Simulation summary

## low-density a-InGaZnO4 (ρ = 5.53 g/cm³), O atom (bonded to 1 In, 2 Ga and 1 Zn; 3.97 Å from the defect) at an O vacancy holding two H (charge 0; as two H on metals; the missing O was bonded to 2 In and 1 Zn; nearest metals In at 2.0 Å, Zn at 2.1 Å, In at 2.1 Å, Zn at 3.6 Å and Zn at 3.6 Å)
LAK on r2SCAN geometries results
remark: such values missed their lab check; a learned potential made the glass
quadrupole coupling C_Q of ¹⁷O: 3.71 MHz